* H-covered Al0.25Ga0.75N(0001), reaction Mg(C5H5)2(g) + H* → MgC5H5* + C5H6(g) (exchange with a surface group; the molecule's C atom bonds to the surface group's H atom, and the rest of the molecule stays on the surface) at a surface Ga atom, H on three top atoms in four, 1.04 nm² cell: r2SCAN+rVV10 (remark: not checked against measurements; one random arrangement of the alloy; other bonds change too) ΔE_rxn from the separated reactants to the separated products 0.66 eV, energy of the adsorbed products relative to the separated reactants, before desorption -0.15 eV, desorption energy of the gas-phase product 0.81 eV
* the gas-phase dissociation OsOCl3⁺ → OsOCl2 + Cl⁺: ωB97M-V//ωB97X-D3(BJ) (remark: not checked against measurements) E_diss at 0 K 6.03 eV
* thermal ALD, film: TiN, starting surface: TiN(100), mixed N/Ti termination, pulse sequence: TiBr4, NH3, H2, doses: 10 Pa for 2 s then 100 Pa for 10 s then 100 Pa for 10 s, with 5 s purges: a mean-field microkinetic model on rev-vdW-DF2 (worse than guessing on published processes) (remark: this model missed its lab check; the model lacks some of a nitride's states, so a lack of growth may be false; whether it grows is reversed if a metal atom can join or leave the film with one halogen; no growth of TiN; that may be false, as this functional puts deposition too far uphill) net growth per cycle (GPC) of N at 400 °C 0.013 atoms/nm², net growth per cycle (GPC) of Ti at 400 °C 0.013 atoms/nm²
* amorphous HfO2 at zero adsorbate coverage, reaction Hf* + 2 BF3(g) → [2 B in Hf's place, with 2 F adsorbed]* + HfF4(g) at a top Hf atom (originally bonded to 5 O), 1.19 nm² slab cell: rev-vdW-DF2//r2SCAN+rVV10 (remark: not checked against measurements; one patch of a glass that a learned potential made) energy of reaction for the conversion -2.45 eV